Within r2SCAN meta-GGA, Pb7Bi2 (P-31m) (-2.4% biaxial strain in the (0001) plane) is found to have a mass density of 11.26 g/cm³ and a strain along the (0001) plane normal of 2.391 %. ScTaNi4Ga2 (P-6m2) was studied in DFT (PBEsol), where its density of states N(E) averaged over approximately EF ± 0.2 eV equals 0.608 states/eV per atom. Cd2ZnSSe2 (Cmc2_1) (+2.4% [100] uniaxial strain, lateral dimensions fixed) was studied in mBJ, where its effective mass of electrons equals 0.20 m_e. Fe3Rh (Fm-3m) was studied in r2SCAN meta-GGA, where its average volume per atom equals 12.7 Å^3/atom. Ta3NbO5 (Cm) was studied in r2SCAN meta-GGA, where its average volume per atom equals 11.8 Å^3/atom. Within rev-vdW-DF2, CuBi (Pmma) (under biaxial strain of -2% in the (001) plane) is found to have an elastic strain energy of 9.034 meV/atom and a mean biaxial stress (tension positive) of -3.283 GPa. Ta3W2Mo4 (P-3m1) was studied in MACE-MPA-0 (machine-learned potential), where its bulk modulus B equals 320 GPa. N (P63/mmc) was studied in r²SCAN+D3(BJ) (remark: doubtful: two programs disagree under rev-vdW-DF2), where its average volume per atom equals 20.1 Å^3/atom.